Calculated properties

PBE0-D3(BJ)//ωB97X-D3(BJ) gives the gas-phase dissociative ionization e⁻ + NHEt → NEt + H⁺ + 2 e⁻ (parent molecule: ethylaminyl radical) (remark: not checked against measurements) a thermochemical threshold energy at 0 K of 17.19 eV.

CCSD(T)//ωB97X-D3(BJ) predicts that the gas-phase dissociative electron attachment e⁻ + CFBrI2 → CFBrI⁻ + I (remark: not checked against measurements) has a thermochemical threshold energy at 0 K of -0.63 eV.

PBE0-D3(BJ)//ωB97X-D3(BJ) predicts that the gas-phase dissociative electron attachment e⁻ + AlCl(NMe3) → Al(NMe3) + Cl⁻ (remark: not checked against measurements) has a thermochemical threshold energy at 0 K of 1.53 eV.

r²SCAN-D4//ωB97X-D3(BJ) gives the gas-phase EI fragmentation pathway CF3COF + e⁻ → [CF3]⁺ + FCO + 2e⁻ (parent molecule: trifluoroacetyl fluoride) a thermochemical threshold energy at 0 K of 12.68 eV.

CCSD(T)//ωB97X-D3(BJ) gives the gas-phase ion-pair formation e⁻ + ZnMe(OSiH3) → ZnMe⁺ + SiH3O⁻ + e⁻ (remark: not checked against measurements) a thermochemical threshold energy at 0 K of 8.87 eV.

r²SCAN-D4//ωB97X-D3(BJ) gives the gas-phase dissociative electron attachment e⁻ + EtCHO → CH3CH2CO + H⁻ (parent molecule: propanal) (remark: not checked against measurements) a thermochemical threshold energy at 0 K of 2.94 eV.

r²SCAN-D4//ωB97X-D3(BJ) predicts that the gas-phase dissociative ionization e⁻ + Cu(OAc)2 → Cu(OAc) + OAc⁺ (rearranged) + 2 e⁻ (remark: not checked against measurements) has a thermochemical threshold energy at 0 K of 11.85 eV.

B2GP-PLYP-D3(BJ)//ωB97X-D3(BJ) predicts that the gas-phase ion-pair formation e⁻ + AlMe(OMe)2 → AlMe(OMe)⁺ + OCH3⁻ + e⁻ (remark: not checked against measurements) has a thermochemical threshold energy at 0 K of 9.75 eV.